Simulation summary

Q: What does r2SCAN with HSE06 band edges give for TiIr3 on AlGaN2(10-10) (remark: this method failed its lab check)?
A: The electron barrier is 2.22 eV and the hole barrier is 1.96 eV.

Task: estimate the r2SCAN+rVV10 with HSE06 band edges result for a monoclinic Sc$_{2}$Si$_{2}$O$_{7}$(010)/orthorhombic K$_{2}$S$_{3}$(110) junction.
Answer: valence offset (film less substrate) -2.82 eV and conduction offset (film less substrate) 1.20 eV

Task: estimate the r2SCAN+rVV10 result for I-42d CuGaSe2(103) on P-3m1 BaMg2P2(10-11).
Answer: work of separation 0.70 J/m², shortest distance across 2.23 Å and interface dipole 0.81 eV

Q: What does r2SCAN with HSE06 band edges give for the HfO$_{2}$/Au$_{3}$Ta interface (remark: a learned potential made the glass; doubtful)?
A: The hole barrier is 3.484 eV.